First-principles data

cubic CdTe, Li_{i} / r2SCAN+rVV10 with HSE06 band edges (remark: a lower state may be missing) / highest stable charge q: 1 e / lowest charge state that is stable: 0.00 e
tantalum in place of an tungsten atom in amorphous Ni55W45, mean over sites / r²SCAN (remark: not checked against measurements; a learned potential made the glass; only 1 site gave a value) / E_sub (vs. bulk Ta and bulk W): -0.62 eV
a-InGaZnO4 obtained at a quenching rate of 3 K ps⁻¹, In atom (neighbours O at 2.05, 2.08, 2.09, 2.26 and 2.45 Å; nearest metal Zn at 2.92 Å; 6.3 Å from the defect) at an O vacancy holding one H (charge 0; as H on metal; the missing O was bonded to 2 In and 1 Ga; nearest metals Ga at 1.7 Å, In at 2.0 Å, In at 2.4 Å, Ga at 3.3 Å and Zn at 3.4 Å) / LAK on r2SCAN geometries (remark: a learned potential made the glass; it may ionize in a larger cell; this form is never the stable one in HSE06) / s-orbital spin population in the atom's PAW sphere: 0.008 electrons / p component of the local spin magnetization in the PAW sphere: 0.004 electrons / l = 2 spin population in the atom's PAW augmentation sphere: 0.001 electrons
NbSi2 (P6_222), O interstitial migration, at the highest saddle for diffusion in three dimensions, O next to 2 Si and 1 Nb / r²SCAN / vibrational quantum of O for the lower of two modes orthogonal to the reaction coordinate (rigid host): 64 meV / energy ħω of the higher of the two O modes transverse to the diffusion path (frozen lattice): 81 meV
ZrF4 in amorphous form, reaction Zr(hfac)2* + F* + Hhfac(g) → Zr(hfac)3* + HF(g) at a top Zr atom (originally bonded to 6 F), 1.39 nm² cell / rev-vdW-DF2//r2SCAN+rVV10 (remark: not checked against measurements; a state may be metastable; crowded by its periodic images; one site of one small amorphous model) / ligand uptake energy (negative = exothermic): 0.90 eV
OH-Si(111) (every atop Si site bearing one OH), etch step (*Si)3Si(OH) + HBr(g) → (*Si)3SiBr + H2O(g) (HBr replacing OH), 1.15 nm² cell / r2SCAN+rVV10 (remark: not checked against measurements; a proton is already shared or passed in the adsorbed state) / initial-state adsorption energy E_ad (negative for binding): -0.66 eV
beta-Ga2O3 (C2/m), S_{O}–N_{O} pair, charge -1, on the O site with 4 Ga at 1.87 to 2.07 Å and the O site with 3 Ga at 1.84 to 1.94 Å, atom: Ga with 4 O at 1.96 to 2.08 Å, 1 N at 1.99 Å and 1 S at 2.31 Å, 2.0 Å from the defect / HSE06 ΔSCF on r2SCAN geometries (remark: such values missed their lab check, which had only other elements) / Ga 2p core-level shift relative to the same site in the perfect crystal: -0.85 eV / ΔE_B(Ga 2p) relative to the perfect-crystal Ga site average: -0.90 eV
rhombohedral AlLaO3 (R-3c), H_{i}–Hf_{Al} pair, charge 0, C1 symmetry / PBEsol at r2SCAN's lattice / H–Hf bond length at the defect: 1.899 Å
the reaction Al(dmap)I* → AlI* + dmap* on Al-terminated Ni2Al3(10-11), dmap: 1-dimethylamino-2-propoxide / harmonic transition-state theory on r2SCAN+rVV10//rev-vdW-DF2 (remark: the same calculation in rev-vdW-DF2 missed its lab check on barriers; DFT didn't follow the whole path) / log₁₀ of the forward rate constant k_f (s⁻¹) at 200 °C: 2.8 / log₁₀ of the forward rate constant k_f (s⁻¹) at 300 °C: 4.6 / log₁₀ of the forward rate constant k_f (s⁻¹) at 400 °C: 5.9 / lg(k_rev/s⁻¹) at 300 °C, site-normalised, unit coverages: 5.0
reaction Si2Cl6* → 2 SiCl3* on Si-terminated PtSi(011) (axes b < a < c) precovered with 15.8 Si per nm², 1.58 nm² cell / harmonic transition-state theory on rev-vdW-DF2 (remark: this method missed its lab check on clean surfaces' barriers; the search may have missed a lower arrangement of the layer; DFT didn't follow the whole path; may be too fast, as any rise to the separated fragments isn't counted) / log₁₀ of the forward rate constant k_f (s⁻¹) at 200 °C: 5.7 / log₁₀ of the forward rate constant k_f (s⁻¹) at 300 °C: 6.9 / log₁₀ of the forward rate constant k_f (s⁻¹) at 400 °C: 7.8 / reactive sticking coefficient at 300 °C (log10): -5.3
oxygen vacancy with incorporated hydrogen near the interface between amorphous Al2O3 and the amorphous SiO2 beneath it, 0.5 Å into the amorphous SiO2 from interface 1 / r²SCAN (remark: one site in one model; includes a wider rearrangement of the stack; the passivant doesn't stay bonded at the defect; an unsure charge correction; its depth differs with its charge; not checked against measurements) / energy gain on capture of a free H atom (positive if bound), Fermi level at the a-Al2O3 valence band maximum: 4.23 eV
3C-GaP, H_{i}–Cd_{Ga} pair, charge -1, spin 1/2, about C3v symmetry, nucleus: Ga with 4 P at 2.34 to 2.36 Å, 4.89 Å from the atom with the most spin, mean of 3 alike / HSE (remark: this charge is never the stable one; the isotropic part lacks core polarization) / ⁶⁹Ga isotropic hyperfine coupling: 32.9 MHz / Ga-69 dipolar hyperfine constant A_dip (A∥ = A_iso + 2A_dip): 1.02 MHz
gaseous RhCp(CO)(thf), name: carbonyl(cyclopentadienyl)(tetrahydrofuran)rhodium / PBE0-D3(BJ)//ωB97X-D3(BJ) (remark: not checked against measurements; lacks the spin-orbit correction) / VDE of the anion (dissociated into weakly bound fragments): 2.02 eV
non-crystalline In–Ga–Zn oxide with [In]:[Ga]:[Zn] = 1:4:1, Ga atom (bonded to 4 O; 3.19 Å from the defect) at an O vacancy holding one H (charge -1; as H on metal; the missing O was bonded to 2 Ga and 1 Zn; nearest metals Zn at 1.6 Å, Ga at 1.7 Å, Ga at 1.9 Å, Ga at 3.2 Å and Ga at 3.2 Å) / r²SCAN (remark: such values missed their lab check; a learned potential made the glass; metals trap two of the electrons, and in HSE06 such forms are almost never as stable as charge +1) / ⁷¹Ga NMR quadrupolar coupling parameter C_Q: -12.7 MHz / quadrupolar asymmetry parameter η_Q: 0.76
reaction Ti(CH3)2Cp2* → Ti(cyclo[CCHCHCHCH])(CH3)2(Cp)* + H* on Si-terminated C54-TiSi2(111) precovered with 8.8 Cl per nm², 1.82 nm² cell / harmonic transition-state theory on rev-vdW-DF2 (remark: this method missed its lab check on clean surfaces' barriers; the surface itself rearranges; the layer rearranges into a lower form than its reference; the barrier may be far too high, as the path may not begin at the reactant's lowest pose; counts from the reactant's rearranged layer; the top may be too high, as its layer is in a higher form than the reactant's; may include a further rebuilding of the surface; may be too fast, as any rise to the separated fragments isn't counted) / log₁₀ of the forward rate constant k_f (s⁻¹) at 200 °C: -14.8 / log₁₀ of the forward rate constant k_f (s⁻¹) at 300 °C: -9.8 / log₁₀ of the forward rate constant k_f (s⁻¹) at 400 °C: -6.4
Ru(C6H6)(chd) adsorbed on Al-terminated RuAl(100) precovered with 22.3 Ru per nm², 1.61 nm² cell, chd: 1,3-cyclohexadiene / optB88-vdW//rev-vdW-DF2 (remark: the same calculation in rev-vdW-DF2 missed its lab check on clean surfaces; the surface itself rearranges; an adsorbate's ring lies on the surface, and has nearly left its metal; it may split as it lands; the search may have missed a lower arrangement of the layer) / E_ad (negative = bound): -6.64 eV
zircon-type ZrSiO4, Al_{Si}, net spin 1 μB at charge 0 and 0 μB at charge -1 / HSE (remark: the same atoms are lower as another defect; such values missed their lab check) / ħΩ (charge 0, 0/-1 configuration coordinate): 35 meV / relaxation energy in charge state -1, from the equilibrium geometry of charge state 0: 1.35 eV / mean number of phonons emitted (Huang–Rhys factor) on relaxing in charge state -1 from the charge 0 geometry: 28 / ħΩ (charge -1, 0/-1 configuration coordinate): 42 meV / luminescence band width at 0 K for capture of an electron by the defect with charge 0: 0.63 eV
alpha-cristobalite SiO2 (101) surface carrying 4.9 × 10¹⁴ single silanols/cm², band of the torsion of OH bonded to Zr (one mode per cell) at the reacting site after the step Zr-O-H* + HfCl4 → Zr-O-HfCl3* + HCl (earlier: ZrCl4 binds at O-H and loses Cl as HCl, then H2O replaces the grafted group's Cl with OH, releasing HCl (three times)), 1.6 nm² cell / GGA-PBEsol (remark: not checked against measurements; the product may have lower forms; less sure, as it couples to atoms that were held; rough, from few k-points) / in-plane infrared intensity I_x + I_y per cell: 44 km/mol
m-ZrO2(-111), clean surface, ligand transfer O* + BF3 → O-BF2* + F*, which hands F to a top Zr atom (originally bonded to 6 O), 1.33 nm² cell / rev-vdW-DF2//r2SCAN+rVV10 (remark: not checked against measurements; a higher saddle may lie on the way; the ligand ends on another atom; the saddle covers only a later part of the step) / activation energy from the adsorbed state: 0.22 eV / transition-state energy relative to the separated reactants: -1.88 eV
gaseous AlMe2(SiCl3), name: dimethyl(trichlorosilyl)aluminium / binary-encounter-Bethe (BEB) theory on G0W0 levels//ωB97X-D3(BJ) (remark: not checked against measurements) / Maxwellian electron-impact ionization rate coefficient at T_e = 2 eV: 5e-16 m³/s / Maxwellian electron-impact ionization rate coefficient at T_e = 3 eV: 4.6e-15 m³/s / Maxwellian electron-impact ionization rate coefficient at T_e = 5 eV: 3.2e-14 m³/s / Maxwellian electron-impact ionization rate coefficient at T_e = 10 eV: 1.7e-13 m³/s
zinc blende AlN with Li on 2.08% of the cation sites and Si on 4.17% of the cation sites, stress-free, one quasi-random Al45Si2LiN48 cell / GGA-PBEsol (remark: not checked against measurements) / ΔE relative to wurtzite: 52.1 meV per formula unit
IrSi (Pnma), Ge_{Si}, rich limits set by the pure elements or spontaneous vacancies, ignoring other compounds / optB86b-vdW on r2SCAN geometries (remark: not checked against measurements) / dissolution energy of Ge from bulk Ge (Ir-rich): -0.58 eV / dissolution energy of Ge from bulk Ge (Si-rich): 0.72 eV
gaseous Nb(SiMe3)F4, name: tetrafluoro(trimethylsilyl)niobium / ωB97M-V without VV10//ωB97X-D3(BJ) (remark: not checked against measurements) / mean static electronic polarizability ⟨α⟩: 16.4 Å^3
amorphous Y2Si2O7, one H2O molecule / r2SCAN+rVV10 (remark: not checked against measurements; a learned potential made the glass; for the intact gas, which may also react with the glass; in some cells the gas reacts beyond the saddle, or a lower path may be missing, or what the saddle joins is unconfirmed, or the barrier is only a lower bound for its path, or one of the path's saddles is unconfirmed, so the barrier may be too low, or the top is approximate, as no saddle converged) / median permeation barrier over 5 cells (highest point on the lowest-barrier path through the glass, relative to the free gas): 1.22 eV / ZPVE-corrected permeation energy barrier (top of the easiest percolation path through the glass, free gas taken as zero, median over 5 cells): 1.34 eV / 5-cell median of the bottleneck energy on the easiest diffusion path through the glass, relative to the most stable site: 2.33 eV / ZPVE-corrected diffusion energy barrier (top of the easiest percolation path through the glass, lowest-energy site taken as zero, median over 5 cells): 2.34 eV
ZB ZnO containing germanium dopants on 2.08% of cation sites and compensating cation vacancies at a site fraction of 2.08%, stress-free, one quasi-random Zn46GeO48 cell / r²SCAN (remark: the same calculation in HSE06 missed its lab check) / computed bandgap (counting any defect levels): 1.0 eV
wurtzite GaN, Vac_{N}–Mn_{Ga} pair, net spin 3 μB at charge +2 and 4 μB at charge +1 / HISS (remark: a lower electronic state was found; such values missed their lab check) / relaxation energy in charge state +2, from the equilibrium geometry of charge state +1: 0.70 eV / mean number of phonons emitted (Huang–Rhys factor) on relaxing in charge state +2 from the charge +1 geometry: 16 / ħΩ (charge +2, +2/+1 configuration coordinate): 38 meV / relaxation energy in charge state +1, from the equilibrium geometry of charge state +2: 0.83 eV / mean number of phonons emitted (Huang–Rhys factor) on relaxing in charge state +1 from the charge +2 geometry: 19 / ħΩ (charge +1, +2/+1 configuration coordinate): 39 meV
porous organosilicate glass (SiCOH) with two methyl groups to three Si (modelled as Si27C18O45H54), reaction Si-CH3 + CH3OH → Si-OCH3 + CH4 of one molecule with one Si-CH3 bond, at one 1.83 Å bond picked as typical, with the attacked Si bonded to 3 O and 1 C, and the leaving C to 3 H and 1 Si at angles of 110°, 110° and 112° to the bond, in the product / r2SCAN+rVV10 (remark: the glass is a bond-switching model) / atoms-in-molecules (AIM) charge on the Si undergoing attack: 3.26 e / AIM charge on the oxygen atom from the reactant molecule: -1.39 e
LaF3 (0001), ligand transfer F* + TiCl4 → Cl* + TiFCl3, which hands Cl to a top La atom (originally bonded to 9 F; already with 2 Cl in place of as many F), 1.33 nm² cell / transition-state theory on HSE06-D3(BJ)//r2SCAN+rVV10 (remark: r2SCAN+rVV10 missed its lab check on barriers; a higher saddle may lie on the way; other bonds change too; the products lie above the transition state) / log10 of the rate constant (s⁻¹) from the adsorbed state at 150 °C: 9.9 / log10 of the rate constant (s⁻¹) from the adsorbed state at 250 °C: 10.5 / log10 of the rate constant (s⁻¹) from the adsorbed state at 350 °C: 10.9
Si3N4 on the polar faces of Al0.25Ga0.75N, Al atom (bonded to 3 N at 1.76 to 1.89 Å; 2.2 Å from the defect's centre; 1.1 Å into the Al0.25Ga0.75N from the interface at the N face (000-1) of Al0.25Ga0.75N) at an N vacancy (charge +1; 3.3 Å into the Al0.25Ga0.75N from the interface at the N face (000-1) of Al0.25Ga0.75N) in a stack / HSE (remark: one small model of the interface) / ground-state IAO charge of Al: 1.02 e
non-crystalline In–Ga–Zn oxide with [In]:[Ga]:[Zn] = 2:1:3, In atom (bonded to 6 O; 3.51 Å from the defect) at an O vacancy (charge 0; the missing O was bonded to 2 In and 2 Zn; nearest metals Zn at 1.4 Å, In at 1.8 Å, Zn at 1.9 Å, In at 2.5 Å and In at 3.5 Å) / LAK on r2SCAN geometries (remark: such values missed their lab check, which had only other elements; a learned potential made the glass; the sign means little, as η is near 1) / ¹¹⁵In quadrupolar coupling constant C_Q: -79 MHz
non-crystalline In–Ga–Zn oxide with [In]:[Ga]:[Zn] = 1:1:4, O atom (bonded to 2 In and 1 Zn; 3.41 Å from the defect) at an O vacancy holding one H (charge -1; as H on metal; the missing O was bonded to 1 Ga and 2 Zn; nearest metals Zn at 1.4 Å, Ga at 1.8 Å, Zn at 2.0 Å, Zn at 3.4 Å and In at 3.6 Å) / r²SCAN (remark: not checked against measurements; a learned potential made the glass; it may ionize in a larger cell; metals trap two of the electrons, and in HSE06 such forms are almost never as stable as charge +1; without the cell's charged background, about 0.2 eV higher per unit of positive charge; with the core hole its sign may differ) / initial-state chemical shift of the O 1s binding energy from its mean in the defect-free film: -0.28 eV / defect-induced initial-state shift in the O 1s binding energy of the same atom: -0.03 eV
ZrHfO4 (Pc), W_{Hf}–La_{Zr} pair, polar orthorhombic phase, Hf and Zr in alternate (001) planes, charge +1, atom: W with 7 O at 1.84 to 2.28 Å, part of the defect / r²SCAN / ground-state q_Bader(W): 3.04 e